Calculated properties

| Compound | Case | Theory | Remark | Result |
|---|---|---|---|---|
| H-terminated Si(110) except at the reaction site | reaction B(CH3)3(g) → B(CH3)2* + CH3* (dissociative adsorption) at two bonded surface atoms (bare Si and bare Si), periodic surface cell, 1.25 nm² | HSE06-D3(BJ)//r2SCAN+rVV10 with a ωB97M-V cluster correction | r2SCAN+rVV10 missed its lab check on barriers | activation barrier from the adsorbed state 0.30 eV; transition-state energy relative to the separated reactants -0.08 eV; activation energy for the back reaction 1.92 eV; ΔE‡_overall, largest rise from any state to a subsequent one 0.30 eV |
| α-cristobalite SiO<sub>2</sub>(101) surface with a single-silanol density of 4.9 nm⁻² | reaction O-SiMe3* + AlCl3 → O-AlCl2* + SiMe3Cl (inhibitor's displacement; following O-H* + SiMe3(NMe2) → O-SiMe3* + HNMe2; the grafted Si is bonded to one O of the surface), periodic surface cell, 1.63 nm² | r2SCAN+rVV10 | not checked against measurements; a higher saddle may lie on the way; other bonds change too | activation barrier from the adsorbed state 1.33 eV; transition-state energy relative to the separated reactants -0.32 eV; E<sub>a</sub>,rev (from adsorbed products) 1.15 eV; overall energy barrier including desorption (largest rise from any state to a later one) 1.33 eV |